When Zn16AuY2 in R3m is calculated with DFT (r2SCAN), the E_f is -0.3 eV atom⁻¹.

We ran r²SCAN+U on CeCmCl5 in P21/m and found that its E_f is -2.5 eV atom⁻¹.

When Os4Sr7O19 in C2/m is calculated with DFT (r2SCAN), the E_f is -2.2 eV atom⁻¹.

We ran DFT (r2SCAN) on SnZn2Rh3 in P4/mmm and found that its E_f is -0.5 eV atom⁻¹.

We ran DFT (r2SCAN) on Cr2S3 in P21/m and found that its E_f is -1.0 eV atom⁻¹. Experimentally, Cr2S3 (phase not stated) has a formation enthalpy of -110 kcal/mol (298 K).

When IrTlTeO6 in Imma is calculated with DFT (r2SCAN), the E_f is -0.9 eV atom⁻¹.

When Zn8Pt2Ir in Immm is calculated with DFT (r2SCAN), the E_f is -0.4 eV atom⁻¹.

We ran r²SCAN+rVV10 on C22H20N6O10Zn in P-1 and found that its E_f is -0.4 eV atom⁻¹.

We ran DFT (r2SCAN) on Zr4AuN3 in P63/mmc and found that its E_f is -1.6 eV atom⁻¹.

We ran DFT (r2SCAN) on Mg9AgIn2 in P4/mmm and found that its E_f is -0.1 eV atom⁻¹.

When KCrGeS3 in P21/m is calculated with DFT (r2SCAN), the E_f is -1.0 eV atom⁻¹.

When BiMgBaI in R-3m is calculated with r²SCAN+rVV10, the E_f is -1.2 eV atom⁻¹.